Computed values

| Formula | Symmetry | Theory | Result |
|---|---|---|---|
| barium zirconium nitride (BaZrN₂) | P4/nmm | r2SCAN, of the electrons alone | refractive index 2.603; birefringence 0.046 |
| intermetallic PaSc₃Cd₄ | Im3̄m | r2SCAN meta-GGA | calculated band gap 0.00 eV |